Simulation summary

| crystal | symmetry | case | method | result |
|---|---|---|---|---|
| K₂LuHfO₃N (001) | No. 62 | - | HSE06, as a correction to r2SCAN+rVV10 | IP_HSE06 1.74 eV; electron affinity χ calculated with HSE06 -2.32 eV |
| InBrCl2 | Cccm | (111) surface | HSE06, as a correction to r2SCAN+rVV10 | IP_HSE06 8.74 eV; depth of the HSE06 conduction band edge below the vacuum level at the most stable surface 4.55 eV |